Computed values

MgCrTeO6 (space group P312, trigonal)
functional: hybrid DFT (HSE06)
E_f: -1.68 eV per atom

Pt2Ge (space group P6_3/mmc, hexagonal)
functional: hybrid DFT (HSE06)
remark: without LO-TO splitting
ω_max(Γ): 257 1/cm

Zn4Se3Te (space group P3m1, trigonal)
functional: DFT (PBEsol)
single-crystal elastic constant C13: 34.72 GPa
single-crystal elastic constant C33: 116.7 GPa
single-crystal elastic constant C44: 21.94 GPa
VRH Poisson's ratio: 0.307
isotropic aggregate V_P: 4.173 km/s
polycrystalline transverse sound velocity: 2.203 km/s

CoCu7 (space group Fm-3m, cubic)
functional: HSE12
remark: not the ground state; doubtful
minimum optical phonon frequency ω_min at the Γ point (imaginary modes negative): 105.9 1/cm

HgHfCl6 (space group R-3, rhombohedral)
functional: DFT (PBEsol)
single-crystal elastic constant C13: 16.03 GPa
single-crystal elastic constant C33: 47.10 GPa
single-crystal elastic constant C44: 9.45 GPa
VRH Poisson's ratio: 0.297
isotropic aggregate V_P: 2.679 km/s
polycrystalline transverse sound velocity: 1.439 km/s

CsSrBi (space group P4/nmm)
functional: hybrid DFT (HSE06)
mean atomic volume: 50.7 Å^3/atom

AlGeO3 (space group P-31m, trigonal)
functional: optPBE-vdW
mean atomic volume: 12.1 Å^3/atom

WTi2SiC4 (space group P3m1, trigonal)
functional: DFT (LDA)
N(E) within ~0.2 eV of E_F: 0.332 states/eV per atom